First-principles data

- Ag1 As1 O4 Zn1 in No. 82, holes: HSE06+SOC absolute Seebeck coefficient S(T = 600 K) at doping level N = 1e+18 cm⁻³ 799 uV/K, absolute Seebeck coefficient S(T = 600 K) at doping level N = 1e+19 cm⁻³ 600 uV/K, absolute Seebeck coefficient S(T = 600 K) at doping level N = 1e+20 cm⁻³ 402 uV/K, absolute Seebeck coefficient S(T = 600 K) at doping level N = 1e+21 cm⁻³ 205 uV/K